Simulation summary

With CCSD(T)-corrected RPA+rSE//r2SCAN+rVV10, we obtain for pyridine adsorbed on α-cristobalite SiO2(101) with 4.9 single silanols per nm² (coverage 0.61 per nm², intact) (remark: this method missed its lab check) an adsorption energy (negative if bound) of -0.78 eV.

With HSE06-D3//r2SCAN+rVV10, we obtain for tBuCOOH adsorbed on hydroxylated anatase TiO2(001), with 4.7 terminal OH per nm² (undissociated, 0.78 molecules/nm²) (remark: not checked against measurements; the real surface's reconstruction is left out) an adsorption energy (negative if bound) of -1.07 eV.